Calculated properties

r2SCAN+rVV10 gives Co2Cu in I4/mmm a density of states within about 0.2 eV of the Fermi level of 0.752 states/eV per atom, a mean Fermi velocity of 4.284 10⁵ m/s, a spin polarisation near the Fermi level of -61.71 % and a largest spin moment on one atom of 1.892 μB.

SCAN predicts that Pt2NBr in P-4m2 (on the lattice of Pt2NI) (remark: doubtful) has a density of states within about 0.2 eV of the Fermi level of 0.300 states/eV per atom.

PBE+D3 predicts that Ga4SbAs2P in P-42m (remark: without LO-TO splitting) has a highest zone-center phonon frequency of 324 cm⁻¹.

PW91 predicts that ZrNbN2 in R-3m has a volume of 11.5 Å³ per atom.